formula & case & theory & remark & ⁷¹Ga quadrupole coupling C_Q (eQV_zz/h) [MHz] & asymmetry η$_{Q}$ of the quadrupole coupling tensor \\
\hline
amorphous InGaZnO$_{4}$ & Ga atom (bonded to 4 O; to 5 O without the defect; 2.39 Å from the defect) at an O vacancy (charge 0; the missing O was bonded to 2 In, 1 Ga and 1 Zn; nearest metals In at 2.1 Å, Zn at 2.2 Å, In at 2.3 Å, Ga at 2.4 Å and Zn at 3.3 Å) & r2SCAN meta-GGA & such values missed their lab check; a learned potential made the glass & 38.1 & 0.38 \\